DFT results

ordered Hg0.6Zn0.4Se (R3m) by r²SCAN → lowest optical phonon at the zone centre (negative if imaginary) 16.07 cm⁻¹